Calculated properties

## Sr2FeTaO6 [Fm-3m]
PBEsol+DMFT results
remark: not the ground state
maximum long-time d-shell magnetic moment in the paramagnetic phase: 4.679 Bohr magnetons
max. instantaneous d moment: 4.709 Bohr magnetons

## GaCo2La [R-3m]
PBEsol+DMFT results
maximum long-time d-shell magnetic moment in the paramagnetic phase: 0.492 Bohr magnetons
max. instantaneous d moment: 1.496 Bohr magnetons
quasi-particle mass in units of the bare band mass: 1.679

## Co2LaB2 [I4/mmm]
PBEsol+DMFT results
maximum long-time d-shell magnetic moment in the paramagnetic phase: 0.051 Bohr magnetons
max. instantaneous d moment: 1.416 Bohr magnetons
quasi-particle mass in units of the bare band mass: 1.151

## Mo2Si3C5 [R3m], +1% isotropic strain within the (0001) plane
PBEsol+DMFT results
maximum long-time d-shell magnetic moment in the paramagnetic phase: 0.246 Bohr magnetons
max. instantaneous d moment: 1.745 Bohr magnetons
quasi-particle mass in units of the bare band mass: 1.190

## rock-salt TiC [Fm-3m], +1% uniaxial strain along [110]
PBEsol+DMFT results
maximum long-time d-shell magnetic moment in the paramagnetic phase: 0.000 Bohr magnetons
max. instantaneous d moment: 1.484 Bohr magnetons
quasi-particle mass in units of the bare band mass: 1.038

## MgTi3C [Pm-3m]
PBEsol+DMFT results
maximum long-time d-shell magnetic moment in the paramagnetic phase: 0.119 Bohr magnetons
max. instantaneous d moment: 1.643 Bohr magnetons
quasi-particle mass in units of the bare band mass: 1.203

## AlNiCo2 [P4/mmm]
PBEsol+DMFT results
maximum long-time d-shell magnetic moment in the paramagnetic phase: 0.833 Bohr magnetons
max. instantaneous d moment: 1.581 Bohr magnetons
quasi-particle mass in units of the bare band mass: 2.285

## MnLaGe [P4/nmm]
PBEsol+DMFT results
maximum long-time d-shell magnetic moment in the paramagnetic phase: 2.512 Bohr magnetons
max. instantaneous d moment: 2.986 Bohr magnetons

## GaPbTi2Zr2 [I4mm]
PBEsol+DMFT results
maximum long-time d-shell magnetic moment in the paramagnetic phase: 0.475 Bohr magnetons
max. instantaneous d moment: 1.698 Bohr magnetons
quasi-particle mass in units of the bare band mass: 1.306

## NiCo2Fe6Si3 [Imm2]
PBEsol+DMFT results
maximum long-time d-shell magnetic moment in the paramagnetic phase: 2.414 Bohr magnetons
max. instantaneous d moment: 2.656 Bohr magnetons

## RhRuHfMg [F-43m]
PBEsol+DMFT results
maximum long-time d-shell magnetic moment in the paramagnetic phase: 0.069 Bohr magnetons
max. instantaneous d moment: 1.379 Bohr magnetons
quasi-particle mass in units of the bare band mass: 1.079

## VW2Si6 [C222]
PBEsol+DMFT results
maximum long-time d-shell magnetic moment in the paramagnetic phase: 0.201 Bohr magnetons
max. instantaneous d moment: 1.816 Bohr magnetons
quasi-particle mass in units of the bare band mass: 1.123

## Ni2ZrSi2 [I4/mmm]
PBEsol+DMFT results
maximum long-time d-shell magnetic moment in the paramagnetic phase: 0.058 Bohr magnetons
max. instantaneous d moment: 0.966 Bohr magnetons
quasi-particle mass in units of the bare band mass: 1.139

## RhTi3 [Cmcm]
PBEsol+DMFT results
maximum long-time d-shell magnetic moment in the paramagnetic phase: 0.200 Bohr magnetons
max. instantaneous d moment: 1.681 Bohr magnetons
quasi-particle mass in units of the bare band mass: 1.201

## ordered Hf0.75Zr0.25VSn [Amm2]
PBEsol+DMFT results
maximum long-time d-shell magnetic moment in the paramagnetic phase: 0.371 Bohr magnetons
max. instantaneous d moment: 1.967 Bohr magnetons
quasi-particle mass in units of the bare band mass: 1.317

## Ti4P5 [I4/m]
PBEsol+DMFT results
maximum long-time d-shell magnetic moment in the paramagnetic phase: 0.066 Bohr magnetons
max. instantaneous d moment: 1.561 Bohr magnetons
quasi-particle mass in units of the bare band mass: 1.107

## Mo3Ta3Sb2 [R32], in the unit cell of V3Mo3Sb2
PBEsol+DMFT results
maximum long-time d-shell magnetic moment in the paramagnetic phase: 0.088 Bohr magnetons
max. instantaneous d moment: 1.708 Bohr magnetons
quasi-particle mass in units of the bare band mass: 1.060

## ZnVSe2 [P-4m2], in the unit cell of VMnSe2
PBEsol+DMFT results
maximum long-time d-shell magnetic moment in the paramagnetic phase: 2.385 Bohr magnetons
max. instantaneous d moment: 2.811 Bohr magnetons

## CaNi4AsP2 [P4/mmm]
PBEsol+DMFT results
maximum long-time d-shell magnetic moment in the paramagnetic phase: 0.079 Bohr magnetons
max. instantaneous d moment: 0.979 Bohr magnetons
quasi-particle mass in units of the bare band mass: 1.304

## Al2CuNi [I-4m2]
PBEsol+DMFT results
maximum long-time d-shell magnetic moment in the paramagnetic phase: 0.033 Bohr magnetons
max. instantaneous d moment: 0.952 Bohr magnetons
quasi-particle mass in units of the bare band mass: 1.093

## AuNb [Pmma], in the unit cell of NbPt
PBEsol+DMFT results
maximum long-time d-shell magnetic moment in the paramagnetic phase: 0.116 Bohr magnetons
max. instantaneous d moment: 1.747 Bohr magnetons
quasi-particle mass in units of the bare band mass: 1.117

## Al2AuNb [P4/mmm], +2% isotropic strain within the (100) plane
PBEsol+DMFT results
maximum long-time d-shell magnetic moment in the paramagnetic phase: 0.117 Bohr magnetons
max. instantaneous d moment: 1.729 Bohr magnetons
quasi-particle mass in units of the bare band mass: 1.105

## NiTiLaAs2 [I-4m2], in the unit cell of SrTiNiAs2
PBEsol+DMFT results
maximum long-time d-shell magnetic moment in the paramagnetic phase: 0.224 Bohr magnetons
max. instantaneous d moment: 1.621 Bohr magnetons
quasi-particle mass in units of the bare band mass: 1.191

## inverse Heusler Mn2RuSn [F-43m], -1.5% biaxial strain in the (111) plane
PBEsol+DMFT results
maximum long-time d-shell magnetic moment in the paramagnetic phase: 3.601 Bohr magnetons
max. instantaneous d moment: 3.754 Bohr magnetons

## 1T-TiSe2
PBEsol+DMFT results
maximum long-time d-shell magnetic moment in the paramagnetic phase: 0.053 Bohr magnetons
max. instantaneous d moment: 1.470 Bohr magnetons
quasi-particle mass in units of the bare band mass: 1.091

## VTaB4 [Immm]
PBEsol+DMFT results
maximum long-time d-shell magnetic moment in the paramagnetic phase: 0.271 Bohr magnetons
max. instantaneous d moment: 1.817 Bohr magnetons
quasi-particle mass in units of the bare band mass: 1.222

## NbSr2O4 [I4/mmm], uniaxially strained by +1% along [110]
PBEsol+DMFT results
maximum long-time d-shell magnetic moment in the paramagnetic phase: 0.365 Bohr magnetons
max. instantaneous d moment: 1.494 Bohr magnetons
quasi-particle mass in units of the bare band mass: 1.391

## VNb2Hf2N5 [P3m1]
PBEsol+DMFT results
maximum long-time d-shell magnetic moment in the paramagnetic phase: 0.102 Bohr magnetons
max. instantaneous d moment: 1.698 Bohr magnetons
quasi-particle mass in units of the bare band mass: 1.066

## CoFe3B2 [Fmm2]
PBEsol+DMFT results
maximum long-time d-shell magnetic moment in the paramagnetic phase: 1.351 Bohr magnetons
max. instantaneous d moment: 2.120 Bohr magnetons
quasi-particle mass in units of the bare band mass: 2.436

## TiBi2ZnO6 [R3]
PBEsol+DMFT results
maximum long-time d-shell magnetic moment in the paramagnetic phase: 0.030 Bohr magnetons
max. instantaneous d moment: 1.180 Bohr magnetons

## MnRh [Pm-3m]
PBEsol+DMFT results
maximum long-time d-shell magnetic moment in the paramagnetic phase: 3.803 Bohr magnetons
max. instantaneous d moment: 3.931 Bohr magnetons

## RuGa2 [Fddd]
PBEsol+DMFT results
maximum long-time d-shell magnetic moment in the paramagnetic phase: 0.046 Bohr magnetons
max. instantaneous d moment: 1.460 Bohr magnetons